Computed values

Within r²SCAN+U+rVV10, Cr3In2F8(001) [P-1, #2] (In-terminated, with F beneath) is found to have an on-site magnetic moment μ of the outermost Cr atoms of 2.86 Bohr magnetons.